MAB phase manganese aluminum boride; r²SCAN; Mn 3d partial density of states at the Fermi level per eV per Mn atom: 0.66; Al 3p partial density of states at the Fermi level per eV per Al atom: 0.13; B 2p partial density of states at the Fermi level per eV per B atom: 0.099
rubidium yttrium oxide RbYO2 in R-3m; r2SCAN shifted to the HSE06 gap; static refractive index n(0): 1.82; optical dielectric constant: 3.31; index of refraction n for 589 nm light: 1.85; birefringence Δn at long wavelengths: 0.057; birefringence at 589 nm: 0.060; reciprocal dispersive power: 42
Sr2PdAu3 in Pmm2; r²SCAN; Vzz(Pd): 5.80 ×10²¹ V/m²; ηQ(Pd): 0.01; unsigned quadrupole coupling constant (QCC) of Pd: 92.5 MHz; highest nuclear quadrupole resonance frequency of palladium: 27.8 MHz
LuF3 in P-3m1; r²SCAN; effective mass of electrons: 0.53 m₀